Relaxed structures from a DFT study of N on O's site at the threading edge (a-type) dislocation in ZnO (P63mc)

They can include metastable forms and reference structures, such as a clean host or a free molecule. Learned potentials proposed many of the starting structures, and made any amorphous part.

The defect in the dipole's cell (NO339Zn340, charge -1), relaxed in r2SCAN:
680
Lattice="27.3351 0 0 1.646 28.0585 -0.0001 0 0 10.4225" pbc="T T T"
Zn 19.633 0.187 -0.001
Zn 21.326 8.434 0.006
Zn 18.145 8.486 0.004
Zn 24.511 8.482 0.002
Zn 9.113 9.186 0.004
Zn 19.769 11.294 0.012
Zn 22.879 11.288 0.011
Zn 16.698 11.446 0.004
Zn 25.956 11.434 0.002
Zn 21.319 14.105 0.014
Zn 18.266 14.246 0.005
Zn 24.38 14.222 0.004
Zn 19.813 17.002 0.01
Zn 22.829 16.97 0.007
Zn 21.28 22.699 0
Zn 7.647 23.301 0.02
Zn 21.333 19.682 0.179
O 9.132 9.234 1.946
O 6.191 9.266 1.939
O 4.57 11.996 1.947
O 4.506 17.701 1.946
O 10.806 17.7 1.948
O 7.658 17.764 1.946
O 24.063 20.158 1.948
O 27.054 20.346 1.949
O 2.834 20.466 1.942
O 6.016 20.515 1.932
O 9.287 20.518 1.933
O 12.461 20.476 1.945
O 4.261 23.213 1.944
O 11.022 23.238 1.946
N 7.646 23.277 1.938
O 19.634 0.176 1.989
O 23.013 0.198 1.985
O 16.255 0.257 1.987
O 26.445 0.329 1.978
O 12.831 0.444 1.982
O 2.556 0.529 1.972
O 6.002 0.679 1.974
O 9.41 0.651 1.979
O 17.958 2.924 1.987
O 21.324 2.892 1.986
O 24.705 2.943 1.983
O 14.575 3.039 1.985
O 0.791 3.085 1.979
O 4.25 3.294 1.984
O 11.149 3.252 1.987
O 7.702 3.466 1.999
O 19.664 5.639 1.985
O 22.993 5.641 1.983
O 16.333 5.714 1.984
O 26.341 5.723 1.98
O 2.404 5.89 1.978
O 12.97 5.868 1.982
O 5.87 6.197 1.992
O 9.528 6.154 1.992
O 21.326 8.44 1.98
O 18.147 8.494 1.978
O 24.509 8.491 1.976
O 15.016 8.641 1.973
O 27.65 8.642 1.97
O 3.356 8.875 1.958
O 11.974 8.854 1.963
O 19.774 11.306 1.975
O 22.873 11.299 1.974
O 25.945 11.445 1.968
O 16.709 11.458 1.971
O 1.621 11.69 1.96
O 13.698 11.685 1.963
O 10.751 11.975 1.951
O 7.67 12.123 1.952
O 21.32 14.127 1.968
O 24.361 14.24 1.962
O 18.287 14.267 1.966
O 15.295 14.522 1.962
O 27.352 14.512 1.958
O 3.008 14.766 1.952
O 12.305 14.757 1.954
O 6.095 14.922 1.952
O 9.231 14.918 1.953
O 22.807 17.016 1.954
O 19.838 17.055 1.96
O 25.756 17.329 1.953
O 16.884 17.356 1.958
O 1.425 17.562 1.953
O 13.878 17.566 1.956
O 21.343 19.999 2.013
O 18.578 20.19 1.954
O 15.569 20.365 1.954
O 21.275 22.738 2.002
O 17.787 22.927 1.981
O 24.769 22.88 1.98
O 14.37 23.132 1.963
O 28.218 23.086 1.96
O 19.594 25.531 1.991
O 22.966 25.506 1.99
O 26.401 25.64 1.978
O 16.163 25.714 1.98
O 2.521 25.825 1.964
O 12.736 25.906 1.968
O 5.931 26.005 1.951
O 9.357 26.031 1.952
Zn 23.05 21.816 2.545
Zn 6.033 22.439 2.531
Zn 9.259 22.441 2.533
Zn 7.65 25.089 2.546
Zn 16.238 2.137 2.603
Zn 19.633 2.054 2.605
Zn 23.027 2.076 2.603
Zn 26.452 2.205 2.598
Zn 12.811 2.326 2.599
Zn 2.568 2.399 2.596
Zn 9.379 2.531 2.598
Zn 6.011 2.555 2.597
Zn 17.981 4.794 2.609
Zn 21.329 4.762 2.609
Zn 24.687 4.813 2.606
Zn 14.617 4.91 2.604
Zn 0.741 4.952 2.602
Zn 11.196 5.121 2.605
Zn 4.191 5.16 2.604
Zn 7.694 5.363 2.608
Zn 19.721 7.502 2.616
Zn 22.933 7.504 2.615
Zn 16.535 7.569 2.613
Zn 26.128 7.576 2.611
Zn 1.922 7.707 2.604
Zn 13.416 7.693 2.607
Zn 4.933 7.9 2.6
Zn 10.397 7.875 2.604
Zn 18.191 10.348 2.617
Zn 21.323 10.294 2.618
Zn 24.459 10.344 2.615
Zn 15.12 10.496 2.609
Zn 27.541 10.495 2.607
Zn 3.215 10.725 2.593
Zn 12.11 10.707 2.596
Zn 6.153 11.094 2.607
Zn 9.168 11.068 2.61
Zn 22.88 13.144 2.614
Zn 19.756 13.151 2.615
Zn 16.697 13.311 2.606
Zn 25.955 13.295 2.604
Zn 1.613 13.547 2.593
Zn 13.705 13.544 2.596
Zn 4.604 13.841 2.598
Zn 10.713 13.822 2.599
Zn 7.661 13.964 2.604
Zn 21.311 15.956 2.614
Zn 18.249 16.11 2.603
Zn 24.397 16.079 2.6
Zn 15.293 16.382 2.596
Zn 27.353 16.37 2.593
Zn 3.022 16.621 2.593
Zn 12.286 16.613 2.594
Zn 6.103 16.783 2.589
Zn 9.21 16.778 2.59
Zn 22.783 18.834 2.606
Zn 19.872 18.881 2.613
Zn 17.001 19.215 2.594
Zn 25.636 19.184 2.591
Zn 1.324 19.424 2.587
Zn 13.969 19.428 2.589
Zn 4.457 19.572 2.577
Zn 10.843 19.57 2.578
Zn 7.652 19.656 2.552
Zn 19.488 21.889 2.553
Zn 16.025 22.192 2.567
Zn 26.545 22.163 2.561
Zn 2.621 22.329 2.561
Zn 12.65 22.339 2.565
Zn 21.275 24.622 2.594
Zn 24.718 24.748 2.587
Zn 17.831 24.799 2.588
Zn 14.394 25.004 2.58
Zn 28.182 24.956 2.578
Zn 4.29 25.084 2.553
Zn 10.994 25.108 2.556
Zn 19.571 27.417 2.6
Zn 22.975 27.391 2.6
Zn 26.41 27.52 2.594
Zn 16.141 27.597 2.594
Zn 2.534 27.698 2.585
Zn 12.711 27.782 2.587
Zn 5.963 27.852 2.581
Zn 9.339 27.878 2.585
Zn 7.651 8.388 2.783
O 22.788 18.794 4.547
O 7.651 19.61 4.532
O 4.259 25.122 4.549
O 19.634 2.072 4.594
O 23.024 2.099 4.591
O 16.242 2.157 4.593
O 26.446 2.236 4.586
O 2.564 2.427 4.586
O 12.816 2.35 4.591
O 9.385 2.54 4.594
O 6.007 2.563 4.592
O 17.984 4.809 4.59
O 21.328 4.779 4.59
O 24.682 4.833 4.587
O 14.622 4.927 4.589
O 0.736 4.973 4.585
O 11.196 5.138 4.594
O 4.194 5.179 4.592
O 7.699 5.327 4.611
O 19.721 7.508 4.584
O 22.93 7.512 4.582
O 16.539 7.572 4.579
O 26.122 7.582 4.576
O 1.915 7.708 4.566
O 13.422 7.692 4.571
O 4.916 7.899 4.556
O 10.408 7.871 4.562
O 7.643 8.066 4.615
O 18.188 10.343 4.581
O 21.322 10.293 4.582
O 24.461 10.341 4.578
O 15.114 10.486 4.575
O 27.545 10.486 4.571
O 3.22 10.722 4.561
O 12.104 10.701 4.565
O 6.173 11.039 4.554
O 9.146 11.007 4.559
O 19.752 13.141 4.577
O 22.883 13.135 4.575
O 16.684 13.295 4.571
O 25.966 13.282 4.568
O 1.623 13.536 4.563
O 13.694 13.531 4.567
O 4.618 13.812 4.557
O 10.697 13.79 4.56
O 7.661 13.929 4.558
O 21.31 15.938 4.568
O 18.236 16.086 4.563
O 24.407 16.059 4.559
O 15.29 16.37 4.566
O 27.354 16.36 4.563
O 3.027 16.602 4.56
O 12.28 16.593 4.562
O 9.208 16.748 4.555
O 6.104 16.753 4.554
O 19.853 18.832 4.555
O 17.011 19.206 4.565
O 25.619 19.18 4.56
O 1.318 19.411 4.561
O 13.973 19.413 4.564
O 4.453 19.553 4.551
O 10.846 19.55 4.553
O 19.452 21.912 4.596
O 23.099 21.861 4.596
O 16.017 22.193 4.576
O 26.558 22.168 4.573
O 2.61 22.332 4.558
O 12.662 22.34 4.56
O 5.951 22.401 4.559
O 9.342 22.403 4.56
O 21.275 24.605 4.607
O 17.833 24.819 4.59
O 24.718 24.774 4.59
O 14.406 25.024 4.575
O 28.171 24.982 4.573
O 11.024 25.141 4.551
O 7.65 25.203 4.568
O 19.574 27.43 4.597
O 22.972 27.404 4.596
O 26.404 27.55 4.586
O 16.147 27.621 4.588
O 2.523 27.735 4.577
O 12.723 27.81 4.581
O 5.954 27.881 4.573
O 9.345 27.903 4.575
Zn 7.645 23.294 5.091
Zn 19.633 0.188 5.211
Zn 23.015 0.212 5.206
Zn 16.253 0.268 5.205
Zn 26.451 0.348 5.198
Zn 2.568 0.534 5.192
Zn 12.824 0.459 5.198
Zn 9.4 0.642 5.194
Zn 6 0.662 5.189
Zn 17.956 2.935 5.21
Zn 21.325 2.904 5.21
Zn 24.708 2.956 5.204
Zn 0.798 3.097 5.198
Zn 14.57 3.05 5.203
Zn 4.258 3.304 5.194
Zn 11.139 3.261 5.198
Zn 7.698 3.436 5.198
Zn 19.663 5.642 5.209
Zn 22.995 5.645 5.208
Zn 16.326 5.715 5.202
Zn 26.351 5.724 5.197
Zn 2.426 5.891 5.178
Zn 12.951 5.868 5.185
Zn 5.92 6.234 5.154
Zn 9.485 6.176 5.161
Zn 21.326 8.434 5.218
Zn 18.146 8.486 5.216
Zn 24.511 8.482 5.214
Zn 15.016 8.629 5.21
Zn 27.65 8.629 5.207
Zn 11.982 8.846 5.203
Zn 3.345 8.869 5.2
Zn 6.199 9.223 5.21
Zn 9.112 9.185 5.216
Zn 19.77 11.294 5.224
Zn 22.879 11.288 5.223
Zn 16.698 11.446 5.215
Zn 25.956 11.434 5.214
Zn 1.627 11.683 5.202
Zn 13.69 11.677 5.205
Zn 4.584 11.978 5.2
Zn 10.734 11.953 5.202
Zn 7.669 12.106 5.21
Zn 21.319 14.105 5.226
Zn 18.267 14.246 5.217
Zn 24.379 14.222 5.215
Zn 15.276 14.517 5.203
Zn 27.369 14.508 5.2
Zn 12.284 14.749 5.202
Zn 3.026 14.76 5.2
Zn 6.101 14.918 5.201
Zn 9.223 14.913 5.203
Zn 19.813 17.002 5.222
Zn 22.829 16.97 5.219
Zn 25.769 17.334 5.199
Zn 16.869 17.357 5.202
Zn 1.442 17.563 5.2
Zn 13.86 17.565 5.203
Zn 4.521 17.712 5.197
Zn 10.79 17.71 5.198
Zn 7.657 17.772 5.188
Zn 18.581 20.19 5.208
Zn 24.049 20.159 5.205
Zn 15.56 20.369 5.202
Zn 27.059 20.354 5.199
Zn 2.853 20.484 5.189
Zn 12.44 20.491 5.192
Zn 6.045 20.551 5.164
Zn 9.256 20.553 5.165
Zn 21.28 22.699 5.211
Zn 17.777 22.943 5.205
Zn 24.782 22.899 5.205
Zn 14.357 23.148 5.191
Zn 28.232 23.107 5.19
Zn 4.287 23.242 5.163
Zn 10.996 23.263 5.164
Zn 19.595 25.532 5.206
Zn 22.965 25.508 5.207
Zn 16.156 25.73 5.199
Zn 26.408 25.66 5.198
Zn 2.532 25.844 5.184
Zn 12.726 25.916 5.185
Zn 5.947 25.98 5.164
Zn 9.342 26.005 5.165
Zn 21.333 19.683 5.391
O 6.046 20.533 7.134
O 9.258 20.536 7.134
O 4.277 23.229 7.145
O 7.646 23.279 7.091
O 11.006 23.255 7.146
O 19.634 0.176 7.201
O 23.013 0.198 7.197
O 16.255 0.257 7.198
O 26.444 0.328 7.189
O 12.831 0.444 7.193
O 2.563 0.515 7.184
O 9.404 0.637 7.191
O 6.001 0.659 7.186
O 17.958 2.924 7.198
O 21.324 2.892 7.198
O 24.705 2.942 7.195
O 14.574 3.038 7.197
O 0.794 3.079 7.192
O 11.146 3.247 7.199
O 4.252 3.287 7.195
O 7.7 3.459 7.211
O 19.664 5.639 7.196
O 22.993 5.641 7.195
O 16.333 5.714 7.195
O 26.343 5.721 7.192
O 2.405 5.888 7.189
O 12.969 5.866 7.194
O 5.869 6.194 7.204
O 9.527 6.152 7.204
O 21.326 8.44 7.191
O 18.147 8.494 7.19
O 24.51 8.49 7.188
O 15.015 8.642 7.185
O 27.651 8.641 7.181
O 3.356 8.874 7.169
O 11.974 8.854 7.174
O 9.132 9.233 7.158
O 6.191 9.265 7.151
O 19.774 11.306 7.187
O 22.874 11.3 7.186
O 25.946 11.446 7.18
O 16.709 11.459 7.183
O 1.621 11.691 7.172
O 13.698 11.687 7.175
O 4.57 11.996 7.159
O 10.75 11.975 7.162
O 7.67 12.122 7.164
O 21.32 14.127 7.179
O 24.361 14.24 7.174
O 18.286 14.267 7.177
O 15.293 14.524 7.174
O 27.353 14.514 7.17
O 3.01 14.77 7.165
O 12.302 14.762 7.167
O 6.095 14.921 7.163
O 9.231 14.917 7.164
O 22.808 17.016 7.166
O 19.837 17.055 7.171
O 25.759 17.33 7.165
O 16.881 17.357 7.17
O 1.43 17.567 7.165
O 13.873 17.57 7.168
O 4.514 17.712 7.16
O 10.798 17.711 7.162
O 7.658 17.762 7.153
O 21.343 19.998 7.225
O 18.576 20.19 7.165
O 24.065 20.158 7.159
O 27.06 20.348 7.161
O 15.563 20.366 7.165
O 2.85 20.474 7.155
O 12.445 20.484 7.158
O 21.275 22.737 7.214
O 17.784 22.927 7.194
O 24.772 22.88 7.193
O 14.361 23.133 7.176
O 28.227 23.087 7.173
O 19.593 25.53 7.202
O 22.966 25.506 7.202
O 26.401 25.64 7.189
O 16.163 25.714 7.191
O 2.52 25.825 7.173
O 12.737 25.906 7.176
O 5.936 25.967 7.153
O 9.353 25.995 7.155
Zn 5.991 22.416 7.732
Zn 9.302 22.419 7.733
Zn 7.651 25.137 7.739
Zn 16.238 2.137 7.814
Zn 19.633 2.054 7.817
Zn 23.028 2.076 7.815
Zn 26.452 2.204 7.81
Zn 12.811 2.326 7.811
Zn 2.571 2.39 7.808
Zn 6.011 2.542 7.807
Zn 9.376 2.523 7.81
Zn 17.981 4.794 7.82
Zn 21.33 4.762 7.821
Zn 24.687 4.813 7.818
Zn 0.743 4.948 7.813
Zn 14.616 4.91 7.816
Zn 11.194 5.117 7.816
Zn 4.192 5.154 7.815
Zn 7.693 5.358 7.819
Zn 19.721 7.502 7.827
Zn 22.933 7.504 7.826
Zn 16.534 7.57 7.825
Zn 26.129 7.576 7.822
Zn 1.923 7.705 7.816
Zn 13.416 7.692 7.819
Zn 4.933 7.898 7.812
Zn 10.397 7.873 7.815
Zn 18.19 10.348 7.828
Zn 21.323 10.295 7.83
Zn 24.46 10.344 7.826
Zn 15.119 10.497 7.82
Zn 27.541 10.495 7.818
Zn 3.215 10.724 7.805
Zn 12.11 10.707 7.808
Zn 6.153 11.093 7.818
Zn 9.168 11.067 7.821
Zn 22.88 13.145 7.825
Zn 19.756 13.152 7.827
Zn 16.695 13.312 7.817
Zn 25.957 13.296 7.815
Zn 1.615 13.549 7.805
Zn 13.703 13.547 7.807
Zn 4.604 13.841 7.81
Zn 10.712 13.822 7.811
Zn 7.661 13.963 7.816
Zn 21.311 15.957 7.825
Zn 18.247 16.111 7.814
Zn 24.399 16.08 7.811
Zn 15.289 16.385 7.807
Zn 27.357 16.373 7.805
Zn 3.027 16.627 7.805
Zn 12.281 16.619 7.806
Zn 6.104 16.779 7.803
Zn 9.209 16.775 7.804
Zn 22.784 18.834 7.817
Zn 19.871 18.881 7.824
Zn 16.996 19.217 7.805
Zn 25.64 19.186 7.802
Zn 1.334 19.43 7.797
Zn 13.958 19.434 7.799
Zn 4.474 19.582 7.788
Zn 7.652 19.634 7.786
Zn 10.825 19.58 7.79
Zn 23.051 21.816 7.757
Zn 19.486 21.889 7.765
Zn 16.02 22.193 7.779
Zn 26.55 22.164 7.773
Zn 2.631 22.335 7.776
Zn 12.64 22.346 7.78
Zn 21.275 24.622 7.806
Zn 24.718 24.748 7.799
Zn 17.831 24.799 7.8
Zn 14.395 25.006 7.794
Zn 28.18 24.957 7.791
Zn 4.274 25.091 7.784
Zn 11.01 25.115 7.787
Zn 19.572 27.417 7.811
Zn 22.975 27.391 7.811
Zn 26.409 27.519 7.806
Zn 16.141 27.597 7.806
Zn 2.531 27.699 7.798
Zn 5.964 27.831 7.794
Zn 12.714 27.783 7.8
Zn 9.339 27.858 7.797
Zn 7.651 8.387 7.995
O 5.968 22.414 9.7
O 9.324 22.415 9.7
O 7.65 25.18 9.707
O 19.634 2.071 9.806
O 23.025 2.098 9.803
O 16.241 2.157 9.804
O 26.447 2.233 9.798
O 12.814 2.348 9.802
O 2.567 2.42 9.797
O 9.382 2.533 9.804
O 6.007 2.558 9.801
O 17.984 4.809 9.801
O 21.328 4.778 9.801
O 24.683 4.832 9.798
O 14.621 4.926 9.8
O 0.738 4.97 9.795
O 11.195 5.135 9.805
O 4.195 5.177 9.803
O 7.698 5.325 9.821
O 19.721 7.508 9.795
O 22.93 7.512 9.794
O 16.538 7.572 9.791
O 26.123 7.581 9.787
O 1.915 7.708 9.778
O 13.421 7.691 9.782
O 4.916 7.898 9.767
O 10.408 7.871 9.773
O 7.643 8.066 9.828
O 18.187 10.343 9.792
O 21.322 10.293 9.793
O 24.461 10.341 9.79
O 15.113 10.486 9.786
O 27.546 10.486 9.782
O 3.22 10.723 9.772
O 12.103 10.702 9.776
O 6.173 11.04 9.766
O 9.146 11.008 9.77
O 19.751 13.141 9.788
O 22.883 13.136 9.786
O 16.683 13.295 9.782
O 25.967 13.282 9.779
O 1.625 13.538 9.774
O 13.692 13.533 9.778
O 4.619 13.814 9.769
O 10.696 13.793 9.772
O 7.661 13.932 9.77
O 21.31 15.939 9.779
O 18.235 16.086 9.774
O 24.408 16.06 9.77
O 15.287 16.371 9.777
O 27.357 16.361 9.774
O 3.032 16.608 9.77
O 12.275 16.598 9.773
O 6.106 16.758 9.766
O 9.205 16.753 9.767
O 19.852 18.832 9.766
O 22.788 18.794 9.759
O 17.009 19.207 9.776
O 25.621 19.181 9.771
O 1.323 19.413 9.77
O 13.968 19.416 9.773
O 4.465 19.566 9.759
O 7.651 19.623 9.757
O 10.832 19.563 9.761
O 19.45 21.913 9.807
O 23.1 21.861 9.807
O 16.012 22.194 9.787
O 26.563 22.17 9.784
O 2.624 22.337 9.768
O 12.648 22.345 9.771
O 21.275 24.606 9.819
O 17.831 24.819 9.802
O 24.719 24.774 9.801
O 14.402 25.024 9.787
O 28.175 24.982 9.785
O 4.269 25.117 9.771
O 11.014 25.136 9.773
O 19.574 27.429 9.808
O 22.972 27.404 9.808
O 26.406 27.549 9.798
O 16.145 27.62 9.8
O 2.526 27.731 9.788
O 12.72 27.805 9.792
O 5.959 27.865 9.781
O 9.341 27.888 9.783
Zn 23.016 0.211 10.417
Zn 16.252 0.268 10.416
Zn 26.454 0.345 10.41
Zn 2.575 0.525 10.405
Zn 12.821 0.456 10.411
Zn 9.393 0.633 10.406
Zn 6 0.658 10.401
Zn 17.956 2.934 10.421
Zn 21.325 2.903 10.421
Zn 14.569 3.049 10.415
Zn 24.709 2.955 10.416
Zn 0.802 3.093 10.409
Zn 4.259 3.301 10.405
Zn 11.136 3.258 10.409
Zn 7.697 3.433 10.409
Zn 19.663 5.642 10.421
Zn 22.996 5.644 10.419
Zn 16.326 5.714 10.413
Zn 26.352 5.723 10.408
Zn 2.426 5.89 10.388
Zn 12.95 5.867 10.395
Zn 5.92 6.234 10.365
Zn 9.484 6.176 10.372
Zn 15.015 8.629 10.421
Zn 27.65 8.629 10.418
Zn 11.982 8.847 10.414
Zn 3.345 8.87 10.411
Zn 6.199 9.224 10.421
Zn 1.628 11.685 10.413
Zn 13.69 11.679 10.416
Zn 4.584 11.98 10.411
Zn 10.733 11.955 10.413
Zn 7.669 12.108 10.421
Zn 15.275 14.518 10.414
Zn 27.37 14.509 10.411
Zn 3.028 14.764 10.41
Zn 12.282 14.753 10.412
Zn 6.102 14.923 10.414
Zn 9.223 14.918 10.415
Zn 25.771 17.335 10.409
Zn 16.867 17.357 10.413
Zn 1.445 17.565 10.411
Zn 13.857 17.567 10.414
Zn 4.525 17.724 10.407
Zn 10.785 17.721 10.409
Zn 7.657 17.782 10.406
Zn 18.58 20.19 10.419
Zn 24.051 20.159 10.416
Zn 15.557 20.369 10.413
Zn 27.062 20.354 10.41
Zn 2.858 20.486 10.4
Zn 12.434 20.494 10.402
Zn 6.049 20.585 10.394
Zn 9.252 20.587 10.396
Zn 17.774 22.943 10.415
Zn 24.785 22.899 10.415
Zn 14.348 23.147 10.402
Zn 28.241 23.106 10.401
Zn 4.314 23.233 10.39
Zn 10.967 23.253 10.392
Zn 19.594 25.531 10.418
Zn 22.965 25.507 10.418
Zn 16.153 25.729 10.411
Zn 26.411 25.659 10.411
Zn 2.539 25.84 10.401
Zn 12.719 25.912 10.402
Zn 5.973 25.962 10.394
Zn 9.317 25.987 10.394
